With HSE06 hybrid DFT, we obtain for defect complex of an oxygen vacancy and an added fluorine atom near the a-La<sub>2</sub>O<sub>3</sub>/a-SiO<sub>2</sub> heterointerface (a-La<sub>2</sub>O<sub>3</sub> side of interface 1, d = 2.4 Å) (remark: one site in one model; a lower electronic state wasn't relaxed; a broken-symmetry spin state; includes a wider rearrangement of the stack; not checked against measurements) an E<sub>b</sub> (positive if bound) vs. interstitial F 5.2 Å into amorphous La<sub>2</sub>O<sub>3</sub>, E<sub>F</sub> at the conduction band minimum of amorphous La<sub>2</sub>O<sub>3</sub> of -0.74 eV.